Calculated properties

Compound & Symmetry & Method & Result \\
\hline
RhCuAl4 & P3m1 & DFT (PBEsol) & lowest Γ-point phonon frequency excluding acoustic modes (imaginary reported as negative) 70.05 1/cm; phonon-limited basal-plane resistivity at 300 K 7.907 μΩ-cm; e-ph resistivity at 300 K (I ∥ c) 7.446 μΩ-cm; EPC constant λ 0.323; electron mean free path (EMFP) at 300 K 13.85 nm \\
ScZr2Al & I-4m2 & PET-OMAD-S (machine-learned potential) & lowest Γ-point phonon frequency excluding acoustic modes (imaginary reported as negative) 134.6 1/cm \\